First-principles data

Within r2SCAN, Mg3CdSSeTe2 [Cm] (under an applied pressure of 1 GPa) is found to have an ε(0) of 7.7.

the iron palladium oxide Fe3PdO [Pm-3m] was studied in PBEsol (remark: without LO-TO splitting), where its highest-frequency Γ mode without LO–TO splitting equals 592 cm-1.

Within r2SCAN, the Ca-Pt-Ga compound Ca2Pt2Ga [Immm] is found to have a volume of 21.1 Å3/atom.

Within PBEsol, KCdSbCl6 [P312] ((0001) in-plane biaxial strain of -3%, no out-of-plane cell relaxation) is found to have a strain energy Es of 8.896 meV atom⁻¹ and a direction-averaged in-plane stress σip (positive for tension) of -1.662 GPa.

the Cd-Ru-Pd-In compound CdRuPdIn [F-43m] was studied in WC, where its calculated E_gap equals 0.00 eV.

Within r2SCAN, KNa3H2O2Cl2 [Pm] is found to have an avg. distance from K to its 4 NNs of 2.682 Å and an avg. distance from Na to its 4 NNs of 2.473 Å.

the Ta-Ni-Ir compound TaNiIr2 [I-4m2] was studied in HSE06, where its electronic density of states near the Fermi level (within about 0.2 eV) equals 0.822 states/eV per atom and its Fermi-surface average of vF equals 2.689 10⁵ m/s.

Within WC, the Zr-Nb-Sn compound ZrNbSn [I4/mmm] (under biaxial strain of +3% in the (110) plane) is found to have an electronic density of states near the Fermi level (within about 0.2 eV) of 0.623 states/eV per atom.

Within PBEsol, Ag2PbSiTe4 [I-42m] (lattice fixed to that of Ag2CdSiTe4) (remark: without LO-TO splitting) is found to have a highest-frequency Γ mode without LO–TO splitting of 368 cm-1.

Si5C2Ge3 [R3m] (under an applied pressure of 2 GPa) was studied in HSE12s, where its electronic density of states near the Fermi level (within about 0.2 eV) equals 0.083 states/eV per atom.

the Fe-Al compound Fe2Al3 [I4/mmm] was studied in N12, where its net magnetic moment μ equals 0.00 Bohr magnetons per atom.

the silver copper antimonide AgCuSb [F-43m] ((001) in-plane biaxial strain of -4.5%, no out-of-plane cell relaxation) was studied in PET-OMAD-S (machine-learned potential), where its wavenumber of the lowest-lying optical phonon at the Brillouin zone centre (negative if imaginary) equals 126.9 cm-1.

NaBrF2 [P63/mmc] was studied in BEEF-vdW, where its average electron effective mass equals 0.89 m_e.

Within MACE-MPA-0 (machine-learned potential), the aluminum cobalt fluoride AlCoF6 [R-3] (remark: without LO-TO splitting) is found to have a highest-frequency Γ mode without LO–TO splitting of 595 cm-1.

Within r2SCAN, ScAlN2 [I41/amd] (-3% biaxial strain in the (110) plane) is found to have a volume of 9.6 Å3/atom.

Zr3AuGa5 [P-62m] was studied in LAK, where its electronic density of states near the Fermi level (within about 0.2 eV) equals 0.743 states/eV per atom.

Within r2SCAN+SOC, CuPbAsO4 [P-1] ((001) in-plane biaxial strain of +1.5%, no out-of-plane cell relaxation) is found to have a calculated min. direct gap of 2.056 eV.

Within LDA, Re3S5Se [P3m1] (remark: doubtful: it relaxed to a cell whose proportions differ from the given one's by over 8%) is found to have a volume of 16.7 Å3/atom.

Within PET-MAD-S 1.6 (machine-learned potential), Ca2CN2F2 [P-3m1] (remark: without LO-TO splitting) is found to have a highest-frequency Γ mode without LO–TO splitting of 2064 cm-1.

CaZn2SiAs [I4mm] was studied in r2SCAN, where its formation energy from the elements equals -0.39 eV/atom.

Within PET-OMAD-S (machine-learned potential), the copper bismuth selenide Cu3BiSe4 [C2/m] is found to have a wavenumber of the lowest-lying optical phonon at the Brillouin zone centre (negative if imaginary) of -39.38 cm-1.

Within HSEsol, the Ti-Ta-V-Rh compound TiTaVRh [F-43m] is found to have an electronic density of states near the Fermi level (within about 0.2 eV) of 0.929 states/eV per atom and a Fermi-surface average of vF of 3.037 10⁵ m/s.

SrNa6F8 [R-3] was studied in LDA (remark: doubtful: it includes the strain energy of another functional's geometry), where its formation energy from the elements equals -3.02 eV/atom.

Within HSE06, the indium gallium aluminum arsenide In2GaAlAs4 [P3m1] is found to have a wavenumber of the lowest-lying optical phonon at the Brillouin zone centre (negative if imaginary) of 40.43 cm-1.

Within PBEsol, rock-salt strontium monoxide (under biaxial strain of +0.8% in the (001) plane) is found to have an ε(0) of 20.3. When unstrained SrO (rocksalt, Fm-3m) is measured, the static permittivity is 13.1.

Within HSE06, AlB2N3 [I-4m2] (under biaxial strain of -0.5% in the (001) plane) is found to have a calculated E_gap of 4.53 eV.

Within LDA, the La-In-Al compound La3In2Al [P-3m1] is found to have a calculated E_gap of 0.00 eV.

Within HSE06, B2 RhGa is found to have a calculated E_gap of 0.00 eV.

Within PET-OMat-S (machine-learned potential), TaNi6Si4 [P-6m2] is found to have a C44 of 97.51 GPa, a polycrystalline Poisson's ratio ν (Hill average) of 0.331, a polycrystalline longitudinal sound velocity of 6.005 km/s, a polycrystalline shear wave velocity of 3.021 km/s and a ΘD (elastic) of 440.7 K.

the mercury zinc cadmium selenide HgZnCdSe3 [Cc] (under uniaxial strain of +2% in the [010] direction) was studied in HSE06, where its wavenumber of the lowest-lying optical phonon at the Brillouin zone centre (negative if imaginary) equals 30.48 cm-1.

Within HSE06, Al3BN2P2 [P-4m2] is found to have a volume of 12.8 Å3/atom.

ZrWS2Te2 [P3m1] was studied in r2SCAN+rVV10, where its volume equals 23.9 Å3/atom.